First-principles data

Q: What does RPBE//rev-vdW-DF2 give for the reaction Ru(CH2CHCHCH2)(PhEt)* → Ru(PhEt)* + CH2CHCHCH2* on Ru(0001) precovered with 7.5 H per nm² (1.59 nm² cell, PhEt: ethylbenzene) (remark: the barrier may be far too high, as the path may not begin at the reactant's lowest pose; DFT didn't follow the whole path)?
A: The forward activation barrier from the adsorbed reactant is 1.33 eV, the transition-state energy relative to the gas-phase reactant is 1.09 eV and the ΔETS relative to the clean surface (gas-phase reference for both) is 0.62 eV.

Q: What does ωB97M-V//ωB97X-D3(BJ) give for gaseous BMe(AsH3) (name: (arsine)(methyl)boron) (remark: not checked against measurements; a ground state's spin is unsure)?
A: The vertical IP is 7.85 eV and the adiabatic ionization energy is 6.58 eV.

Task: estimate the scalar-relativistic LDA result for an isolated pair of neutral Ni and Rb atoms (lowest electronic state found, classical scattering by the repulsive part of the potential, by centre-of-mass energy) (remark: not checked against measurements).
Answer: momentum transfer cross-section σmt at a collision energy of 100 eV 3.66 Å², momentum transfer cross-section σmt at a collision energy of 300 eV 2.34 Å², momentum transfer cross-section σmt at a collision energy of 1000 eV 1.34 Å² and momentum transfer cross-section σmt at a collision energy of 3000 eV 0.689 Å²

Task: estimate the r2SCAN-D4/SMD//B3LYP-D4 result for wet-chemical scission of the gallium silicate model compound Ga(OH)2(H2O)–OSi(OH)3 at its Ga–O linkage by HF combined with H3O⁺ in aqueous medium (microsolvated by 3 additional H2O, c(preassociated etchant) = 1 mol/L, entering ligand first adds to the metal center) (remark: this method missed its lab check; the change with temperature is unreliable; the metal has fewer neighbors than in many solids, so may react far more easily than its film; the metal may hold too few waters; ωB97M-V's barriers on metals are below measured ones; forms with a further bridge, which can be much lower, were left out).
Answer: log10 of the Eyring rate constant per bond (s⁻¹) at 80 °C and 1 M preassociated etchant 7.4

Q: What does ωB97M-V//PBE0-D3(BJ) give for the gas-phase reaction SiH3(NiPr2) + H2O → SiH3(OH) + HNiPr2 (remark: not checked against measurements)?
A: The enthalpy of reaction at 298 K is -44.2 kJ mol⁻¹, the reaction Gibbs free energy at 298 K and 1 bar is -51 kJ mol⁻¹, the reaction Gibbs free energy at 500 K and 1 bar is -56 kJ mol⁻¹ and the reaction Gibbs free energy at 700 K and 1 bar is -61 kJ mol⁻¹.

Q: What does r2SCAN+rVV10 give for the O(i) defect in 3R-InSe?
A: The Bader charge of the O atom in charge state 0 is -1.27 e.

Q: What does LDA on r2SCAN+rVV10 geometries give for a wurtzite Al0.67Sc0.33N(0001) film sandwiched between Ta-terminated TaN(111) electrodes under short-circuit conditions (monodomain ordered-alloy ferroelectric (zigzag minority-cation chains) 8 cation layers thick, B1 TaN constrained to its in-plane lattice, abrupt interfaces) (remark: not checked against measurements; the electrode is strained by up to 5.4%; a band edge is near the Fermi level in r2SCAN+rVV10, so carriers may spill into the film)?
A: The normal component of the electric field within the film (negative if directed against the polarisation) is -3.8 MV/cm.

Q: What does LAK ΔSCF on r2SCAN geometries give for a hydroxyl's O at interstitial H (charge -1; with two electrons trapped on metals) in non-crystalline In–Ga–Zn oxide with [In]:[Ga]:[Zn] = 1:2:1 (remark: a learned potential made the glass; some sites may ionize in a larger cell; most sites include a lasting rearrangement of the glass; most sites are probably less stable than at charge +1)?
A: The dispersion (1 s.d.) of oxygen 1s core-level shifts among 16 sites is 0.57 eV.

Q: What does r2SCAN-D4//PBE0-D3(BJ) give for the gas-phase reaction AgCl(C2H4) → AgCl + C2H4 (remark: not checked against measurements)?
A: The DH_298 (bond dissociation enthalpy) is 130.9 kJ mol⁻¹.

Q: What does optB88-vdW//rev-vdW-DF2 give for the conversion of adsorbed CH3C and adsorbed oxygen into adsorbed CH2C and adsorbed OH on Cu(111) (remark: not checked against measurements)?
A: The reaction energy with each species adsorbed separately is -0.27 eV.

Task: estimate the DFT (PBEsol) result for the Cu(i) defect in monoclinic HfO2 (lowest-energy structure on the migration pathway) (remark: not checked against measurements).
Answer: relaxation volume of the defect with charge +1, electron chemical potential at the VBM 5.3 Å^3 and charge-state +1 relaxation volume, Fermi level pinned to the conduction band edge 6.8 Å^3

Task: estimate the r2SCAN meta-GGA result for a Ga atom (bonded to 4 O; 3.03 Å from the defect) at an O vacancy holding two H (charge 0; as two H on metals; the missing O was bonded to 3 In; nearest metals In at 2.0 Å, In at 2.2 Å, In at 2.3 Å, Ga at 3.0 Å and Zn at 3.1 Å) in non-crystalline In–Ga–Zn oxide with [In]:[Ga]:[Zn] = 4:2:3 (remark: not checked against measurements; a learned potential made the glass; with the core hole its sign may differ).
Answer: Ga 1s binding energy shift without final-state effects, relative to the Ga average in the defect-free film -0.49 eV and Ga 1s binding energy shift without final-state effects, relative to the same atom in the absence of the defect 0.04 eV

Q: What does r2SCAN + Landauer transport give for the (11-26)[1-100] symmetric tilt grain boundary in hcp Ti (remark: this method missed its lab check; a lower structure may exist)?
A: The specific resistance is 1.54 fΩ m², the mean reflection coefficient for electrons is 50.8 % and the specific Landauer conductance (per unit area) is 0.3310 ×10¹⁵ S/m².

Q: What does optB88-vdW//rev-vdW-DF2 give for CNH(ads) → CN(ads) + H(ads) on Al-terminated θ-phase CuAl2(001) (remark: not checked against measurements; the surface itself rearranges)?
A: The reaction energy with each species adsorbed separately is 0.02 eV.

Task: estimate the ωB97M-V//ωB97X-D3(BJ) result for the gas-phase dissociation GaF2(OH)⁻ → GaF(OH) + F⁻ (remark: not checked against measurements).
Answer: energy change on dissociation at 0 K 3.23 eV

Q: What does r2SCAN meta-GGA give for an H atom (neighbours In at 1.84 Å (which has 4 O), In at 2.25 Å (3 O); nearest O at 2.70 and 2.95 Å) at an O vacancy holding one H (charge 0; as H on metal; the missing O was bonded to 3 In; nearest metals In at 2.0 Å, In at 2.2 Å, In at 2.4 Å, Zn at 3.4 Å and Zn at 3.5 Å) in non-crystalline In–Ga–Zn oxide with [In]:[Ga]:[Zn] = 3:1:2 (remark: a learned potential made the glass; it may ionize in a larger cell; this form is never the stable one in HSE06)?
A: The local s spin magnetization inside the PAW sphere is 0.016 electrons.

Task: estimate the PBEsol (partly with r2SCAN force constants) + T-matrix and Boltzmann transport result for In on Si's site in 3C-SiC (space group F-43m) (charge -1, no free-carrier scattering, 1e20 defects/cm³) (remark: the same calculation in r2SCAN missed its lab check on dopants that give free carriers; the defect's scattering is probably a little low; may not be converged in the phonon mesh; from a small supercell, whose images affect the defect strongly).
Answer: lattice thermal conductivity κL at 200 K 256 W m⁻¹ K⁻¹, lattice thermal conductivity κL at 400 K 155 W m⁻¹ K⁻¹ and lattice thermal conductivity κL at 600 K 111 W m⁻¹ K⁻¹

Task: estimate the PBEsol ΔSCF on r2SCAN+rVV10 geometries result for an Al atom (in C3H7AlO; bonded to O, and to 3 O of the surface) of the adsorbed product of the step O-H* + O-AlMe(OiPr)* → (O)2Al(OiPr)* + CH4 (earlier: AlMe2(OiPr) monomer binds at O-H and loses Me as CH4) on amorphous SiO2 with 4.1 OH per nm² (coverage 0.69 per nm²) (remark: not checked against measurements; one small patch, and a learned potential made the glass; the surface is metastable, as it has a lower form; the product may have lower forms).
Answer: Al 2p3/2 binding energy shift vs. gaseous dimethylaluminum isopropoxide (reference Al bonded to O and 2 C) 0.91 eV

Q: What does HISS give for an O vacancy near the interface of Hf0.5Zr0.5O2/SiO2 on Si(001) (3.7 Å into the amorphous Hf0.5Zr0.5O2 from interface 3, the second interface of SiO2 with Hf0.5Zr0.5O2, at a site bonded to 2 Hf + 1 Zr, Fermi level at the VBM of Si, against O2 molecules) (remark: one site in one model; a lower structure may be missing; not checked against measurements)?
A: The defect formation energy in charge state +2 is 5.10 eV.

Q: What does HSE06 on r2SCAN+rVV10 geometries give for Mg dopant on the Al sublattice at the (10-10)-plane 180° domain wall in wurtzite AlN (motion of a zigzag IDB* constrained to be planar, biaxial basal strain Δa/a = -2%, one defect (q = -1) in each 92 Å² of wall) (remark: not checked against measurements; uncorrected for its images' field, which can attract the wall)?
A: The easier-direction activation barrier for a domain-wall step across the defect is 3.703 eV, the ΔE‡ of the domain-wall step through the defect, harder direction is 3.900 eV, the overall energy barrier for the domain wall to pass the defect, easier direction is 3.899 eV and the ΔE_barrier for the DW to pass the defect, overall, harder direction is 3.903 eV.

Task: estimate the r2SCAN meta-GGA result for an O atom (bonded to 3 Ga; 2.87 Å from the defect) at interstitial H (charge -1; as H on metal; nearest metals Ga at 1.5 Å, Ga at 1.9 Å, Ga at 3.1 Å, Ga at 3.6 Å and In at 3.8 Å) in non-crystalline In–Ga–Zn oxide with [In]:[Ga]:[Zn] = 2:3:1 (remark: not checked against measurements; a learned potential made the glass; usually not the lowest form at this charge; includes a lasting rearrangement of the glass; without the cell's charged background, about 0.2 eV higher per unit of positive charge; with the core hole its sign may differ).
Answer: O 1s binding energy shift without final-state effects, relative to the O average in the defect-free film 0.68 eV and O 1s binding energy shift without final-state effects, relative to the same atom in the absence of the defect -0.18 eV

Q: What does r2SCAN meta-GGA give for the Os(Al) defect in sapphire (Al2O3) (spin state with total moment 2 μB for defect charge +3 and 3 μB for defect charge +2) (remark: one charge would lose its carrier to a band)?
A: The generalized coordinate change ΔQ, charge states +3/+2 is 0.98 amu^½ Å and the largest single-atom relaxation between charge states +3 and +2 is 0.08 Å.

Task: estimate the r2SCAN+rVV10 result for a rutile TiO2 supercell (8 formula units) containing 1 oxygen vacancy and 1 Mg substituting for Ti (most energetically favorable configuration examined, (001) film with 0% biaxial misfit strain, symmetry Cm) (remark: not checked against measurements).
Answer: avg. bond distance for Mg 1.989 Å, shortest Mg bond length 1.973 Å, effective coordination number of Mg 5, largest Mg displacement magnitude u_max from ideal positions 0.14 Å, avg. bond distance for Ti 1.931 Å and shortest Ti bond length 1.745 Å

Task: estimate the HSE06-D3(BJ)//r2SCAN+rVV10 result for the reaction O-[C3H9Si]* + Ru(EtCp)2 → O-Ru(EtCp)* + [C3H9Si]EtCp (Ru(EtCp)2 = bis(ethylcyclopentadienyl)ruthenium) at a full inhibitor layer of (dimethylamino)trimethylsilane (bound by SiMe3(NMe2) + H* → SiC3H9* + C2H7N; 3.4 per nm²) on Si(100)-(2×1), with one OH and one H on each dimer, and every OH on the same side of the row (1.18 nm² cell) (remark: not checked against measurements; from a constrained structure, not a true saddle).
Answer: apparent activation energy relative to the separated reactants 6.18 eV